DFT results

| compound | space group | system | theory | result |
|---|---|---|---|---|
| Al2PdPt3Y2 | P3m1 | -1% [0001] uniaxial strain | r2SCAN | average lateral strain 0.290 % |
| Bi8O8STe3 | P4/mmm | applied [110]–[001] shear of +4.5% | SCAN+rVV10 | density of states within about 0.4 eV of the Fermi energy 0.034 states/eV per atom |
| AgCrPd2 | P4/mmm | pressurized to 16 GPa | PBEsol | unit-cell edge length a 3.865 Å; cell length c 3.659 Å; mass density 11.32 g/cc; average nearest-neighbor distance 2.661 Å |
| Zr2Ta2NbNi | C2/m | - | PET-OMat-S (machine-learned potential) | wavenumber of the lowest-lying optical phonon at the Brillouin zone centre (negative if imaginary) 47.79 cm⁻¹ |